Computed values

According to DFT-PBEsol, tetragonal Fe₂Co₂Al₃Si (P4/mmm, no. 123) (P4/mmm order with 8% unlike pairs) has a density of states within about 0.4 eV of the Fermi level of 0.745 states/eV per atom, a spin polarisation near the Fermi level of -21.20 % and a largest spin moment on one atom of 0.465 μB.
At the SevenNet-0 (machine-learned potential) level, orthorhombic Mg₃TaO₄ (Cmmm, no. 65) (on the lattice of Mg3VO4) shows a shear modulus (Hill average) of 34.58 GPa, a Young's modulus (Hill average) of 97.41 GPa, a Poisson's ratio (Hill average) of 0.409, a longitudinal speed of sound in a polycrystal of 5.795 km/s, a transverse speed of sound in a polycrystal of 2.278 km/s and an elastic Debye temperature of 358.0 K.
According to DFT-r2SCAN, Sr2CaTl2As4 (C2/m) has a volume of 27.9 Å³ per atom.
At the DFT (LDA) level, tetragonal TiAg₂Pt (P4/mmm, no. 123) shows a magnetic moment of 0.21 μB per atom.
At the DFT-PBEsol level, rhombohedral PbBeSTe (R3m, no. 160) (at 0.5 GPa) shows a volume of 22.3 Å³ per atom.
According to MS-PBEl, tetragonal Sn₃Ge₃Se₅Te (P4mm, no. 99) (remark: doubtful: it includes the strain energy of another functional's geometry) has a formation energy of -0.21 eV per atom.
According to WC, monoclinic La₂CuP₂O (C2/m, no. 12) (-1.5% biaxial strain in the (001) plane) has a computed band gap of 0.00 eV.
At the CHGNet 0.3.0 (machine-learned potential) level, orthorhombic Mg₅TeSe₄ (Immm, no. 71) (+2% biaxial strain in the (100) plane, other dimensions held) shows an energy relative to the unstrained cell of 7.439 meV/atom and a mean in-plane stress, positive in tension of 2.457 GPa.
According to PBE0, gamma-MgH₂ (Pbcn, no. 60) (+1.6% uniaxial strain along [010]) has a computed smallest direct gap of 5.758 eV.
According to DFT-r2SCAN, Cr4InTe8 (F-43m) (spins parallel) has a volume of 29.0 Å³ per atom.
At the DFT-PBEsol level, tetragonal Li₂InGaS₄ (I-42m, no. 121) shows a computed band gap of 1.98 eV.
According to DFT-r2SCAN, orthorhombic MoInO₄ (Cmmm, no. 65) has an elastic Debye temperature of 538.4 K.